DFT results

non-crystalline InGaZnO<sub>4</sub>, Ga atom (bonded to 4 O; 3.75 Å from the defect) at interstitial H (charge -1; as H on metal; nearest metals Zn at 1.6 Å, Ga at 1.9 Å, Zn at 2.7 Å, Zn at 3.0 Å and Zn at 3.6 Å) / LAK on r2SCAN geometries (remark: such values missed their lab check; a learned potential made the glass; usually not the lowest form at this charge; the sign means little, as η is near 1) / ⁷¹Ga quadrupolar coupling constant C_Q: -17.2 MHz